{"formula": "hydroxyl-covered monoclinic HfO2(001) with a bridging OH density of 7.6 × 10¹⁴ cm⁻²", "case": "Hf atom (in C3H8HfN; bonded to N, and to 4 O of the surface) of the adsorbed product of the step O-H* + (O)2Hf(NEtMe)2* → (O)3Hf(NEtMe)* + HNEtMe (earlier: Hf(NEtMe)4 binds at O-H and loses NEtMe as HNEtMe, then the grafted group loses NEtMe as HNEtMe to another O-H), adsorption density 0.95 nm⁻²", "xc": "HSE06 ΔSCF on r²SCAN+rVV10 geometries", "remark": "not checked against measurements; the product may have lower forms; less sure for a transition metal in a compound", "shift in Hf 4f7/2 binding energy from that of Hf with 4 N nearest neighbours in Hf(NEtMe)4 vapour [eV]": 0.86}
{"formula": "alpha-quartz silica", "case": "pair made of the Na interstitial and a C-for-O substitution, charge 0, spin 1/2, about C1 symmetry, nucleus: C with 3 Si at 1.82 to 1.85 Å, part of the defect and with the most spin", "xc": "HSE06", "smallest-magnitude principal component of the carbon-13 HFC tensor [MHz]": -5.63, "principal ¹³C hyperfine coupling constant of intermediate magnitude [MHz]": -5.82, "¹³C hyperfine tensor eigenvalue with the largest absolute value [MHz]": 200, "core spin-polarisation contribution to the ¹³C Fermi contact term [MHz]": -78.0}